gas-phase reaction of Al(NH₂) with a free electron to produce Al and the NH₂⁻ anion by r2SCAN-D4//ωB97X-D3(BJ) (remark: not checked against measurements) => thermochemical onset at 0 K 3.64 eV